LaMn6As4 [P-6m2] / DFT-r2SCAN / La 5d orbital occupancy per atom 2.4 / La 4f orbital occupancy per atom 0.2 / barycentre of the filled part of the La 4f band referenced to the Fermi energy -2.05 eV / Mn 3d orbital occupancy per atom 5.6 / barycentre of the filled part of the Mn 3d band referenced to the Fermi energy -3.24 eV / As 4s orbital occupancy per atom 1.6